Simulation summary

1. monoclinic Mg₂GeSiN₄ [#7]: r2SCAN meta-GGA mean electron mass 0.31 m_e
2. hexagonal nickel(II) sulfide, +1% (0001) biaxial strain: DFT-LDA density of states within about 0.2 eV of the Fermi level 0.603 states/eV per atom, mean Fermi velocity 3.753 10⁵ m/s, energy relative to the unstrained cell 1.973 meV/atom